| Compound | Space group | Case | Theory | Remark | Result |
|---|---|---|---|---|---|
| Ta2Nb2C3 | R-3m | - | r²SCAN+SOC | doubtful: it includes the strain energy of another functional's geometry | enthalpy of formation -0.69 eV/atom |
| La8Ge3Se5 | R-3m | - | PBEsol | - | mean atomic volume 28.3 A^3/atom |
| monoclinic MnCl4 | P2/c, no. 13 | point defect V_Cl⁰ (1-fold site), supercell of 30 atoms, under chlorine-rich conditions | r²SCAN+rVV10 | - | defect formation energy 0.76 eV |
| monoclinic Pt2S2SeTe | P21/m, no. 11 | point defect Cl_S (site 1 of 2), 1 out of 8 | vdW-DF2 | doubtful: it includes the strain energy of another functional's geometry | substitutional energy 0.11 eV |
| hexagonal Sc4InSnC2 | P-6m2, no. 187 | point defect Nb_Sc (site 1 of 2), 1 out of 16 | r2SCAN | - | electronic density of states near the Fermi level (within about 0.4 eV) 0.403 states/eV per atom |
| tetragonal AgCu2 | I4/mmm, no. 139 | - | r2SCAN | - | enthalpy of formation 0.10 eV/atom |
| orthorhombic CrB4 | Pnnm, no. 58 | - | r²SCAN+rVV10 | - | electronic density of states near the Fermi level (within about 0.2 eV) 0.076 states/eV per atom |
| Zn2TiO4 | P4322 | Te substituting for Zn (6-fold site), 1 in 8 | rev-vdW-DF2+U | - | total magnetization of the cell 2.001 Bohr magnetons; maximum local spin moment 0.912 Bohr magnetons |
| rhombohedral SrIrZn2 | R3m, no. 160 | point defect Ba_Sr, 1 out of 8 | PBEsol | doubtful | electronic density of states near the Fermi level (within about 0.4 eV) 0.457 states/eV per atom |
| 4Hb-TaSe2 | P63/mmc | C substituting for Se (site 2 of 2), 1 in 24 | r²SCAN+D3(BJ) | - | lattice parameter along the a axis 3.470 Å; unit cell dimension c 25.19 Å; average distance from the dopant site to its 3 nearest neighbors 2.094 Å; per-atom volume change ΔV/V_0 0.082 % |
| monoclinic In4Al2N3P3 | Cm, no. 8 | point defect Se_P (next to 2 Al and 2 In), 1 out of 9 | PBEsol | - | substitutional energy -0.70 eV |
| tetragonal Sc4Zr | I4/m, no. 87 | - | r2SCAN | - | mean atomic volume 24.4 A^3/atom |
| tetragonal La6AgGa | I4/mmm, no. 139 | (100) surface plane, t_film = 10.6 Å | PBEsol | - | surface energy γ 0.80 J/m2 |
| monoclinic SrMoO4 | C2/c, no. 15 | point defect Zr_Mo, 1 out of 4 | HSE06 | - | theoretical largest E_g near the Fermi energy 2.745 eV; theoretical HOMO-LUMO energy gap ΔE_HL 1.840 eV; total magnetization of the cell 2 Bohr magnetons; maximum local spin moment 0.698 Bohr magnetons |
| ZnInGaSe3Te | P1 | neutral Se interstitial, 35-atom cell, from the pure elements | LDA | doubtful: it includes the strain energy of another functional's geometry | defect formation energy 1.03 eV |
| orthorhombic Au2Ag5Al | Pbam, no. 55 | point defect Al_Ag⁰ (site 1 of 3), supercell of 32 atoms | r2SCAN | - | electronic density of states near the Fermi level (within about 0.4 eV) 0.274 states/eV per atom |
| tetragonal NiBi4 | P4/nbm, no. 125 | (100) surface plane, t_film = 13.0 Å | HISS+SOC | - | theoretical electronic band gap 0.00 eV |
| orthorhombic Cs2MgSi | Cmcm, no. 63 | - | PBEsol | - | isotropic shear modulus μ (Hill approximation) 5.78 GPa; modulus of elasticity (Hill average) 15.13 GPa; ν (Hill average) 0.310; aggregate compressional wave velocity V_P 2.526 km s⁻¹; speed of sound (shear waves, polycrystal) 1.326 km s⁻¹; Debye temperature derived from elastic moduli 128.9 K |
| TaNiRh | C2 | - | HISS | doubtful | theoretical electronic band gap 0.00 eV |
| RhAsTe | P213 | (001) surface, 12.3 Å film | HSE06 | - | conduction band minimum below the vacuum level 4.55 eV |
| Sn2GeS2Se4 | - | point defect Bi_Sn in a sheet, 16.7% Bi-doped | HSE06 | - | theoretical largest E_g near the Fermi energy 1.083 eV |
| triclinic Li6P2Te3Se5 | P1, no. 1 | - | r2SCAN | - | aggregate compressional wave velocity V_P 3.232 km s⁻¹; speed of sound (shear waves, polycrystal) 1.624 km s⁻¹; Debye temperature derived from elastic moduli 183.8 K |
| trigonal CoAgAl2 | P-3m1, no. 164 | (10-10) surface plane, t_film = 9.8 Å | PBEsol+SOC | - | WF 4.29 eV |
| HfTi2Mn8Zn | P3m1 | - | PET-OMat-S (machine-learned potential) | - | enthalpy of formation -0.22 eV/atom |